At the PBEsol level, In2O3 (P3121, #152) (-1% biaxial strain in the (11-20) plane) (remark: doubtful) shows a hole conductivity effective mass (directional harmonic mean) of 1.947 m_e. According to WC, PbSiO3 (Pm-3m, #221) (+1.6% biaxial strain in the (111) plane) has a hole conductivity effective mass (directional harmonic mean) of 0.501 m_e.